DFT results

When MeCHO adsorbed on amorphous SiO2 with 4.1 OH per nm² (coverage 0.69 per nm², reacted: its O on 1 Si, 1 of its C on 1 O, inserted into a surface bond, and in the surface 1 Si-O bond opened) is calculated with RPBE-D3//r2SCAN+rVV10 (remark: the same calculation in r2SCAN+rVV10 missed its lab check; one small patch, and a learned potential made the glass; the surface is metastable, as it has a lower form; other products may be lower), the reactive adsorption energy E_ads vs. gas-phase adsorbate (more negative = stronger binding) is -1.22 eV.

We ran r2SCAN-D4//ωB97X-D3(BJ) on the gas-phase ion-pair formation e⁻ + ZnH(OtBu) → Zn(OtBu)⁺ + H⁻ + e⁻ (remark: not checked against measurements) and found that its 0 K thermochemical threshold energy is 10.71 eV.

When CH₃CC* + O* → CH₂CC* + OH* on Co(0001) is calculated with harmonic transition-state theory on optB88-vdW//rev-vdW-DF2 (remark: the same calculation in rev-vdW-DF2 missed its lab check on barriers), the base-10 logarithm of the per-site forward rate constant in s⁻¹ at 200 °C and unit coverages is -0.5, the base-10 logarithm of the per-site forward rate constant in s⁻¹ at 300 °C and unit coverages is 1.8, the base-10 logarithm of the per-site forward rate constant in s⁻¹ at 400 °C and unit coverages is 3.5 and the 300 °C reverse rate constant per site at unit coverages, log10(k/s⁻¹) is 6.8.

We ran r2SCAN+rVV10 on CF₄(ads) on clean Ru(0001) (coverage 0.99 per nm², intact) and found that its Bader net charge on the adsorbed molecule or its fragments is -0.05 e and its ΔWF on adsorption is -0.18 eV.

When a bilayer of H-MoSTe (S-Mo-Te from the bottom) on MoSe2 in AbA AcA stacking (sites lettered from the bottom, anions in capitals, strained to a common lattice) is calculated with LDA (remark: not checked against measurements), the energy relative to AbA BaB stacking is 74.12 meV per unit cell, the vdW gap d_vdW (atomic plane to atomic plane) is 3.632 Å and the Δφ (electrostatic potential in vacuum, above minus below) is 1355.6 mV.

When bis(cyclopentadienyl)dimethylhafnium adsorbed on a full inhibitor layer of butanethiol (bound by BuSH + OH* → C4H9S* + H2O; 3.3 per nm²), less one molecule per cell, on amorphous HfO2 with 6.7 OH per nm² (1.19 nm² cell, gas at 10 Pa) is calculated with transition-state theory on optB88-vdW//r2SCAN+rVV10 (remark: not checked against measurements; one patch of a glass that a learned potential made; with estimated vibrations), the log10 of the equilibrium fractional coverage by the intact molecule at 250 °C, ignoring reactions is -4.8.

We ran r2SCAN+rVV10 on the reaction HF(g) → HF(surface, split or whole) on hydroxylated anatase TiO2(001), with 4.7 terminal OH per nm², after adsorbing 1.6 HF per nm² (1.28 nm² cell) (remark: not checked against measurements; a rebuilt layer, which a real surface needn't reach) and found that its ΔEr averaged over coverage from 0 to this value is -1.30 eV and its mean differential reaction energy over the coverage step from 0.8 per nm² to this coverage is -1.29 eV.

We ran rev-vdW-DF2 on HfF4 adsorbed on TiN(111), with a full layer of O in the places of the next N, and H on one O in three (coverage 1.08 per nm², intact) (remark: an idealized termination) and found that its d_min(Hf_ads-O_surf) is 2.24 Å.

When the reaction Cu(cod)* → Cu(cyclo[CCH2CH2CHCHCH2CH2CH])* + H* on Al-terminated θ-CuAl2(001) (cod: 1,5-cyclooctadiene) is calculated with harmonic transition-state theory on rev-vdW-DF2 (remark: this method missed its lab check on barriers), the log10 of the forward rate constant in s⁻¹ at 200 °C is 3.3, the log10 of the forward rate constant in s⁻¹ at 300 °C is 5.0 and the log10 of the forward rate constant in s⁻¹ at 400 °C is 6.3.

When a surface N atom (bonded to H and Si, and to Zr of the adsorbate; accepting an H bond from N; 0.1 Å above the adsorbate-free surface's top heavy atom) beside the adsorbed product of the step N-Zr(NMe2)3* + NH3 → N-Zr(NH2)(NMe2)2* + HNMe2 (earlier: Zr(NMe2)4 binds at N-H and loses NMe2 as HNMe2) on β-Si3N4(0001) with 6.0 NH2 and 6.0 NH per nm² (coverage 0.67 per nm²) is calculated with r2SCAN ΔSCF on r2SCAN+rVV10 geometries (remark: its lab check passed, but had no case like this; the product may have lower forms), the binding energy Eb of the nitrogen 1s level with respect to the vacuum level of the surface without adsorbates (calibrated to one measured line) is 400.15 eV, the ΔEB(N 1s) relative to the substrate line is -0.27 eV, the N 1s initial-state shift vs. the substrate line is -0.31 eV and the ΔBE_final(N 1s) vs. substrate peak is 0.04 eV.

When alpha-MgPd₃ (I4/mmm) (r2SCAN structure) is calculated with r2SCAN+SOC, the ρ₀λ product along a (constant mean free path approximation) is 11.5 ×10⁻¹⁶ Ω m², the ρλ along the c axis at constant λ is 22.0 ×10⁻¹⁶ Ω m² and the ratio λ/⟨σ⟩ of mean free path to direction-averaged conductivity (constant λ) is 13.6 ×10⁻¹⁶ Ω m².

When the 36 In atoms in amorphous In-Ga-Zn oxide (In:Ga:Zn = 3:2:1) (defect-free, quenched sample 2) is calculated with r²SCAN (remark: not checked against measurements; a learned potential made the glass), the mean In 1s core-level binding-energy shift in the initial-state approximation for the 16 sites bonded to 5 O, with respect to the mean of all In sites is 0.08 eV and the mean In 1s core-level binding-energy shift in the initial-state approximation for the 18 sites bonded to 6 O, with respect to the mean of all In sites is -0.08 eV.

When a shorted capacitor of wurtzite Al0.67Sc0.33N (0001) between Ti-ended TiN(111) electrodes (8 cation planes thick, ordered alloy with zigzag chains of the rarer cation, at -2% biaxial strain, rock-salt TiN strained to fit the film, abrupt single-domain model) is calculated with PBEsol with a finer k-mesh on r2SCAN+rVV10 geometries (remark: the same calculation in r2SCAN+rVV10 missed its lab check; the electrode is strained by up to 7.5%; includes any change in the interface's bonding), the change in electron Schottky barrier height on polarization reversal (P away from minus toward the electrode) is -1.09 eV.

When wurtzite Al₀.₆₇Sc₀.₃₃N alloyed with La at 16.7% of the cation sites ((0001) film at +1% biaxial strain, one quasi-random Al24Sc16La8N48 cell) is calculated with LDA (remark: not checked against measurements), the unit-cell edge length a is 3.426 Å and the cell length c is 5.014 Å.

When Pca2₁ HfO₂ with 6.25% Gd on cation sites and 3.12% F on anion sites (stress-free, one quasi-random Hf30Gd2O62F2 cell, single domain, axis 1 the long one and 3 along the polarization as counted from fluorite) is calculated with HSE06 (remark: not checked against measurements), the piezoelectric strain coefficient d33 is -1.6 pm/V, the piezoelectric strain coefficient d31 is -4.2 pm/V, the piezoelectric strain coefficient d32 is -1.3 pm/V, the piezoelectric strain coefficient d15 is -3.7 pm/V, the piezoelectric strain coefficient d24 is 6.0 pm/V and the clamped-film piezoelectric coefficient d33,f along c is -3.15 pm/V.

We ran r2SCAN ΔSCF on r2SCAN+rVV10 geometries on a surface Al atom (bonded to 3 O, and to C of the adsorbate; 0.5 Å above the adsorbate-free surface's top heavy atom) beside reacted ZrCp(NMe2)3 (split into C6H18N3Zr (on Al and O) and C5H5 (on Al)) on pristine (0001) facet of α-phase Al₂O₃ (coverage 0.73 per nm²) (remark: its lab check passed, but had no case like this; its calibration, in a metal, may not carry over; other products may be lower) and found that its binding energy Eb of the aluminum 2p3/2 level with respect to the vacuum level of the surface without adsorbates (calibrated to one measured line) is 77.44 eV.